m-hafnium dioxide, F_O center, 3-fold Hf-coordinated O site, mean distance 2.08 Å, total magnetic moment 1 μB for q = 0 and 0 μB for q = -1 | HISS + one-dimensional multiphonon theory with HSE06 coupling (remark: a lower electronic state was found; near or past the s-wave limit, so it only shows fast capture; such values missed their lab check badly, and real capture can be far faster) | direct NMP electron capture cross section, 300 K, charge state 0: 5.7e-16 cm²